Computed values

formula, system, functional, result
"Mg-substituted ZnO in the layered hexagonal phase, kept flat, with Mg at 16.7% cation-site occupancy", "pinned to the wurtzite polymorph's (0001) surface mesh, biaxial in-plane strain of 0%, cation disorder from a single Zn40Mg8O48 SQS", r2SCAN+rVV10, effective coordination number of zinc 3.2; average bond length of Zn 1.879 Å; effective coordination number of magnesium 4.0; average bond length of Mg 1.922 Å; effective coordination number of oxygen 3.3; average bond length of O 1.886 Å
"Li and B co-doped wurtzite ZnO (8.33% and 8.33% of cation sites, respectively)", "fully relaxed, single Zn40Li4B4O48 SQS", r2SCAN+rVV10, effective coordination number of zinc 3.8; average bond length of Zn 1.957 Å; effective coordination number of lithium 3.9; average bond length of Li 1.939 Å; effective coordination number of boron 3.2; average bond length of B 1.420 Å
"Zn0.67Mg0.33O:Se (wurtzite, 8.33% of anion sites substituted)", "fully relaxed, single Zn32Mg16O44Se4 SQS", r2SCAN+rVV10, effective coordination number of zinc 3.7; average bond length of Zn 1.990 Å; effective coordination number of magnesium 4.0; average bond length of Mg 1.976 Å; effective coordination number of selenium 4.2; average bond length of Se 2.379 Å
"Cd-substituted ZnO in the layered hexagonal phase, kept flat, with Cd at 41.7% cation-site occupancy", "fully relaxed, single Zn28Cd20O48 SQS", r2SCAN+rVV10, effective coordination number of zinc 4.2; average bond length of Zn 2.037 Å; effective coordination number of cadmium 4.7; average bond length of Cd 2.228 Å; effective coordination number of oxygen 4.3; average bond length of O 2.103 Å
"P21/c Hf0.5Zr0.5O2 with 3.12% of the cations replaced by Zn, charge-balanced by O vacancies at 1.56% site concentration", "epitaxially strained to the (001) plane of the polar phase at -2% biaxial strain, in its own lowest-energy orientation, single Zr16Hf15ZnO63 SQS", r2SCAN+rVV10, effective coordination number of zinc 5.4; average bond length of Zn 2.099 Å; effective coordination number of hafnium 6.6; average bond length of Hf 2.106 Å; effective coordination number of zirconium 6.5; average bond length of Zr 2.118 Å
zinc blende ZnO with Mg on 50% of the cation sites, "stress-free, one quasi-random Zn24Mg24O48 cell", r2SCAN+rVV10, effective coordination number of zinc 4.0; average bond length of Zn 1.973 Å; effective coordination number of magnesium 4.0; average bond length of Mg 1.962 Å; effective coordination number of oxygen 4.0; average bond length of O 1.967 Å
wurtzite Zn0.67Mg0.33O:Y with 4.17% cation-site substitution and 2.08% of cation sites vacant for charge compensation, "fully relaxed, single Zn29Mg16Y2O48 SQS", r2SCAN+rVV10, effective coordination number of zinc 4.0; average bond length of Zn 1.971 Å; effective coordination number of magnesium 4.0; average bond length of Mg 1.969 Å; effective coordination number of yttrium 4.3; average bond length of Y 2.172 Å
ZnO in the B4 (wurtzite) structure, "(0001)-oriented film, +1% biaxial strain", r2SCAN+rVV10, effective coordination number of zinc 4.0; average bond length of Zn 1.973 Å; effective coordination number of oxygen 4.0; average bond length of O 1.973 Å